{"compound": "cubic Al3Sc", "space_group": "Pm-3m", "system": "I_i defect, most stable site, I takes a site of Al and pushes that atom out, I next to 10 Al and 4 Sc, host Al displaced off the lattice sites, I taken from I2 gas", "method": "DFT-r2SCAN", "remark": "not checked against measurements; the small cell strains the interstitial, raising its energy", "dissolution energy neglecting zero-point vibrations [eV]": 5.55, "solution energy E_sol including zero-point energy [eV]": 5.56}
{"compound": "clean (110)-oriented RuAl surface", "system": "surface Al atom (bonded to 6 Ru and 3 Al, and to 2 C and Cr of the adsorbate; 0.1 Å below the adsorbate-free surface's top heavy atom; one of 2 alike) beside intact adsorbed Cr(CO)6, areal coverage of 1.00 per square nanometer", "method": "r2SCAN ΔSCF on r2SCAN+rVV10 geometries", "remark": "its lab check passed, but had no case like this; its calibration, in a metal, may not carry over; at best metastable, as a reacted form is lower", "binding energy Eb of the aluminum 2p3/2 level with respect to the Fermi energy after calibration to one experimental line [eV]": 72.34}
{"compound": "In-Ga-Zn oxide (amorphous, 2:3:1 metal atomic ratio)", "system": "O atom (bonded to 1 In and 2 Ga at 1.81 to 2.09 Å), non-defective cell, melt-quench realization 2", "method": "DFT-r2SCAN", "remark": "such values missed their lab check; a learned potential made the glass", "¹⁷O QCC (C_Q) [MHz]": 6.44, "quadrupolar asymmetry": 0.27}
{"compound": "In-Ga-Zn oxide (amorphous, 2:1:3 metal atomic ratio)", "system": "O atom (bonded to 3 In; to 4 In without the defect; 3.30 Å from the defect) at interstitial H (charge +1; as a hydroxyl; nearest metals Zn at 2.5 Å, In at 2.7 Å, In at 2.7 Å, In at 2.7 Å and Zn at 2.9 Å)", "method": "HSE06 on r2SCAN geometries", "remark": "such values missed their lab check; a learned potential made the glass; includes a lasting rearrangement of the glass", "¹⁷O QCC (C_Q) [MHz]": 5.40}
{"compound": "gas-phase dissociative electron attachment e⁻ + Sn(OH)(dmap) → Sn(dmap)⁻ (rearranged) + OH", "system": "dmap: 1-dimethylamino-2-propoxo", "method": "r2SCAN-D4//ωB97X-D3(BJ)", "remark": "not checked against measurements", "thermochemical threshold at 0 K [eV]": 3.64}
{"compound": "the gas-phase reaction Mo((CH3)3CN)2Cl2 → Mo((CH3)3CN)(NH)Cl2 + CH3C(CH2)CH3", "method": "transition-state theory on ωB97M-V//PBE0-D3(BJ) with Lindemann falloff", "remark": "this method missed its lab check on main-group rates", "log₁₀ of the unimolecular rate constant k_uni (s⁻¹) at 300 °C in 100 Pa of N2": -6.7}
{"compound": "In-Ga-Zn oxide (amorphous, 3:1:1 metal atomic ratio)", "system": "O atom (bonded to 1 In and 2 Ga; 2.85 Å from the defect) at an O vacancy holding one H (charge +1; as H on metal; the missing O was bonded to 2 In, 1 Ga and 1 Zn; nearest metals Ga at 1.9 Å, In at 2.4 Å, In at 2.5 Å, Zn at 2.6 Å and In at 3.4 Å)", "method": "DFT-r2SCAN", "remark": "not checked against measurements; a learned potential made the glass; without the cell's charged background, about 0.2 eV higher per unit of positive charge; with the core hole its sign may differ", "ΔEB(O 1s, initial state) with respect to the pristine-film O average [eV]": 0.28, "initial-state oxygen 1s core-electron binding energy minus that of the same atom without the defect [eV]": 0.10}
{"compound": "gas-phase reaction GaCl2(NEtMe) → GaCl2 + NEtMe", "method": "r2SCAN-D4//PBE0-D3(BJ)", "remark": "not checked against measurements", "DH_298 (bond dissociation enthalpy) [kJ mol⁻¹]": 281.2}